First-principles data

α-copper indium diselenide, substitutional tin on the indium site, 25% Sn-doped, under +1.5% (001) epitaxial strain by PBEsol => lattice constant a 5.849 Å, cell parameter along the c axis 11.51 Å, average of the 4 shortest interatomic distances from the doping site 2.729 Å, ΔV_atom/V_atom 1.230 %
TaC (tantalum carbide) (space group P63mc, #186) by PBEsol => lattice constant a 3.396 Å, cell parameter along the c axis 10.98 Å
GeSi3 (space group R3m) by r²SCAN => lattice constant a 3.885 Å, cell parameter along the c axis 19.02 Å, D_calc 3.143 g/cm3, average nearest-neighbor distance ⟨d_NN⟩ 2.366 Å, closest contact distance among atoms other than hydrogen 2.353 Å
Mg4TeSe3 (space group R3m, #160), -3% biaxial strain in the (0001) plane, indexed on the ordered cell by PBE => lattice constant a 4.197 Å, cell parameter along the c axis 43.45 Å
CdHgZn2S4 (space group R3m), P substituting for S (next to 1 Hg and 3 Zn), 6.25% P by PBEsol => lattice constant a 3.934 Å, cell parameter along the c axis 39.42 Å, average of the 4 shortest interatomic distances from the doping site 2.346 Å, ΔV_atom/V_atom -0.239 %
ZnGeN2 (zinc germanium nitride) (space group R3m, #160) by PBE => lattice constant a 3.224 Å, cell parameter along the c axis 15.97 Å, D_calc 5.753 g/cm3, average nearest-neighbor distance ⟨d_NN⟩ 1.898 Å, shortest interatomic distance 1.807 Å
ScAgP2S6 (space group P-31c), La substituting for Sc, 1 in 4 by r²SCAN+D3(BJ) => lattice constant a 6.219 Å, cell parameter along the c axis 12.88 Å, average of the 6 shortest interatomic distances from the doping site 2.906 Å, ΔV_atom/V_atom 2.587 %
Pt3CaO4 (space group Pm-3n, #223) by PBE => lattice constant a 5.860 Å
fcc iridium by PBEsol => lattice constant a 3.831 Å; vs lab value: a = 3.839 Å (293 K)
NbTiCN (space group R3m, #160), substitutional chlorine on the carbon site, dopant: Cl, 14.3% by r²SCAN => lattice constant a 3.126 Å, cell parameter along the c axis 15.38 Å, average of the 6 shortest interatomic distances from the doping site 2.491 Å, ΔV_atom/V_atom 3.989 %
delafossite silver aluminate (space group R-3m, #166), substitutional lead on the silver site, 1-in-7 replacement by PBE => lattice constant a 2.928 Å, cell parameter along the c axis 18.93 Å, average of the 2 shortest interatomic distances from the doping site 2.332 Å, ΔV_atom/V_atom 2.408 %
CsNiCl3 (space group P63/mmc), Cu substituting for Ni, 25% Cu by r²SCAN => lattice constant a 7.213 Å, cell parameter along the c axis 5.963 Å, average of the 6 shortest interatomic distances from the doping site 2.460 Å, ΔV_atom/V_atom 0.674 %